Computed values

Formula  Space group  Case  Theory  Remark  Result
LaEu3Fe4C4  No. 107  -  MACE-MPA-0 (machine-learned potential)  doubtful: it relaxed to a cell whose proportions differ from the given one's by over 8%  single-crystal elastic constant C44 25.25 GPa; Poisson's ratio (Voigt–Reuss–Hill average) 0.278; polycrystalline P-wave velocity 4.285 km s⁻¹; polycrystalline transverse sound velocity 2.375 km s⁻¹; Debye temperature derived from elastic moduli 304.9 K
WMnNiAl  F-43m  +4.5% shear strain between [001] and [110]  r2SCAN+SOC  -  density of states within about 0.2 eV of the Fermi energy 1.060 states/eV per atom; mean Fermi speed 2.596 10⁵ m/s; strain energy 10.50 meV per atom; σ_shear 5.925 GPa
Ga3Al3N4As2  No. 156  -  PET-OMat-S (machine-learned potential)  -  heat of formation -0.42 eV per atom
Rb2K2BeP2  No. 166  -  PBE0  -  calculated bandgap energy 2.28 eV